Calculated properties

Q: What does PBEsol give for a magnesium-on-niobium substitution (Mg<sub>Nb</sub>) in Ba<sub>3</sub>Nb<sub>2</sub>O<sub>9</sub>Sr (P-3m1) (1 out of 4)?
A: The net spin moment of the cell is 2.992 μB and the largest spin moment on one atom is 0.707 μB.

Q: What does r²SCAN give for Au substituting for Pt (next to 1 Al, 7 Pt and 4 Zn) in Pt5Zn2Al (Pbam) (1 in 20)?
A: The density of states within about 0.4 eV of the Fermi level is 0.312 states/eV per atom.

Q: What does HSE06 give for a magnesium-on-copper substitution (Mg<sub>Cu</sub>) (next to 4 Al and 4 Cu) in D03 AlCu<sub>3</sub> (1 out of 24)?
A: The substitution energy is 0.61 eV.

Q: What does HSE06 give for a MnNb<sub>8</sub>(100) slab (I4/mmm) (slab thickness = 4.8 Å)?
A: The work function is 3.61 eV.

Q: What does HSE06 give for As<sub>8</sub>IrPd<sub>3</sub> (R-3)?
A: The density of states within about 0.4 eV of the Fermi level is 0.256 states/eV per atom.

Q: What does HSE06 give for the (110) surface of Co3Pt5 (P4/mmm) (9.5 Å film)?
A: The calculated band gap is 0.00 eV.

Q: What does r²SCAN give for a (10-10)-cut slab of As<sub>2</sub>Li<sub>3</sub>Y (~11 Å thick, indexed on the ordered crystal's axes, outermost Li replaced by Na)?
A: The calculated band gap is 0.40 eV.

Q: What does LDA give for P<sub>2</sub>S<sub>6</sub>V (R3) (remark: doubtful: it includes the strain energy of another functional's geometry)?
A: The energy of formation is -0.47 eV/atom.

Q: What does r²SCAN give for a tin-on-bismuth substitution (Sn<sub>Bi</sub>) in BiP<sub>2</sub>Sr<sub>4</sub> (I-42d) (25% Sn substitution)?
A: The density of states within about 0.4 eV of the Fermi level is 0.645 states/eV per atom.

Task: estimate the HSE06 result for a carbon-on-sulfur substitution (C<sub>S</sub>) in STi (P-6m2) (1 out of 27).
Answer: substitution energy 3.17 eV

Task: estimate the r2SCAN+D4 result for a silver-on-silicon substitution (Ag<sub>Si</sub>) (site 2 of 3) in O<sub>2</sub>Si (C2/m) (1 out of 12).
Answer: net spin moment of the cell 1 μB and largest spin moment on one atom 0.322 μB

Task: estimate the LDA result for a neutral gallium interstitial (Ga<sub>i</sub>) in Al<sub>2</sub>Ga<sub>3</sub>N<sub>6</sub>Sc (R3) (simulation box of 48 atoms) (remark: doubtful).
Answer: net spin moment of the cell 0.471 μB and largest spin moment on one atom 0.195 μB